DFT results

formula & space group & system & method & remark & result \\
\hline
ScNb$_{2}$B$_{4}$ & Immm & - & vdW-DF3-opt2 & - & DOS within ~0.2 eV of E$_{F}$ 0.241 states/eV per atom \\
Pb$_{2}$CdTe$_{3}$ & P-3m1 & neutral tellurium vacancy defect (next to 3 Cd and 3 Pb), 24-atom simulation cell & PBEsol & doubtful & net spin magnetization integrated over the cell 0.190 μB; maximum atom-resolved spin moment 0.010 μB \\
CsRbH$_{2}$Cl$_{4}$(100) & I422 & 3.6 Å thick film & HSE06 & - & calculated E$_{g}$ 6.4 eV \\
TiRh$_{8}$ & I4/mmm & - & r2SCAN & - & mean atomic volume 14 Å^3/atom \\